Computed values

Nb5Mo (P4/mmm), Mn substituting for Nb (site 1 of 3), 1 in 20 by r2SCAN meta-GGA → N(E) within ~0.4 eV of EF 1.070 states/eV per atom
Mo2Ru3Co3 (P-6m2), niobium incorporated on the molybdenum sublattice (site 2 of 2), 1 in 6 by DFT (PBEsol) → N(E) within ~0.4 eV of EF 1.007 states/eV per atom
IrCo5Ni4 (P3m1), palladium incorporated on the nickel sublattice (site 2 of 4), 25% Pd by optB88-vdW → N(E) within ~0.4 eV of EF 1.217 states/eV per atom, near-EF spin polarization -47.66 %, net μ_spin per cell 10.63 Bohr magnetons, highest spin magnetic moment among all atomic sites 1.698 Bohr magnetons
Sc3PdNi2 (P4/mmm) by AM05 → N(E) within ~0.4 eV of EF 0.689 states/eV per atom
Nb2IrRh (P4/mmm) by HSE06 hybrid DFT → N(E) within ~0.4 eV of EF 0.660 states/eV per atom
Lu5Ga3O (Fmmm), neutral vacancy on the gallium sublattice (9-fold site), 36-atom cell by rev-vdW-DF2 → N(E) within ~0.4 eV of EF 0.616 states/eV per atom
ordered Hf0.5Zr0.5NiGe2 (P4mm), tungsten incorporated on the zirconium sublattice, 1 in 4 by HSE06 hybrid DFT → N(E) within ~0.4 eV of EF 0.447 states/eV per atom
NaBaTa2O6 (Cmmm), neutral Na-on-Ta antisite, 30-atom cell by vdW-DF3-opt1 → N(E) within ~0.4 eV of EF 0.509 states/eV per atom
NiSe (R-3m) by MGGAC → N(E) within ~0.4 eV of EF 0.762 states/eV per atom
Co3Ni2Cu3 (R3m) by r2SCAN meta-GGA → N(E) within ~0.4 eV of EF 0.773 states/eV per atom, near-EF spin polarization -59.39 %, highest spin magnetic moment among all atomic sites 1.940 Bohr magnetons
Sc2RuNi (P4/mmm), Cu substituting for Ni, 1 in 8 by DFT (PBEsol) → N(E) within ~0.4 eV of EF 0.464 states/eV per atom
CeCr2CSi2 (P4/mmm), neutral silicon on the carbon site, 24-atom cell by DFT (PBEsol) → N(E) within ~0.4 eV of EF 1.202 states/eV per atom
Ca2IrRh3 (R-3m), manganese incorporated on the iridium sublattice, 1 in 4 by PBEsol+SOC → N(E) within ~0.4 eV of EF 0.952 states/eV per atom, net μ_spin per cell 4.571 Bohr magnetons, highest spin magnetic moment among all atomic sites 3.567 Bohr magnetons, magnitude of the largest atomic orbital magnetic moment 0.021 Bohr magnetons
La2IrRhAu (Pm) by r²SCAN-L → N(E) within ~0.4 eV of EF 0.630 states/eV per atom, energy of mixing ΔE_mix (reference states: La2Rh2Au and La2Ir2Au, both in space group Cmmm) -1.551 meV atom⁻¹
ordered Zn0.5Cd0.5As4 (P-1) by BEEF-vdW → N(E) within ~0.4 eV of EF 0.113 states/eV per atom
Sc3C2 (R-3c), Ti substituting for Sc, 1 in 18 by r²SCAN+SOC → N(E) within ~0.4 eV of EF 0.633 states/eV per atom
K2Mo3As3 (P-6m2) by DFT-LDA → N(E) within ~0.4 eV of EF 0.545 states/eV per atom
Sr2Ca6Ir (Fm-3m), lanthanum incorporated on the calcium sublattice, 1 in 24 by r²SCAN+SOC → N(E) within ~0.4 eV of EF 0.889 states/eV per atom
Au2PdSn (I-4m2) by r²SCAN+SOC → N(E) within ~0.4 eV of EF 0.439 states/eV per atom
ordered Hf0.5Ti0.5CuGe2 (P4mm) by AM05 → N(E) within ~0.4 eV of EF 0.409 states/eV per atom
Ir2NiCu2Al3 (Cmm2) by r²SCAN+rVV10 → N(E) within ~0.4 eV of EF 0.488 states/eV per atom
YbOs2Si2 (I4/mmm), gallium incorporated on the silicon sublattice, 1 in 10 by DFT (PBEsol) → N(E) within ~0.4 eV of EF 0.517 states/eV per atom
Ti3Ni (Imm2) by r2SCAN meta-GGA → N(E) within ~0.4 eV of EF 1.091 states/eV per atom
Ti8C5 (R-3m), iridium incorporated on the titanium sublattice (3-fold site), 1 in 16 by DFT (PBEsol) → N(E) within ~0.4 eV of EF 0.504 states/eV per atom